r²SCAN predicts that a dilute Pt impurity in monoclinic V8GaC4 (C2/m) has a solution energy of Pt on the Ga site of -1.43 eV, a heat of solution of platinum on the gallium sublattice at the solubility limit of -0.40 eV and a misfit volume of substitutional platinum on the gallium sublattice of -0.5 Å3.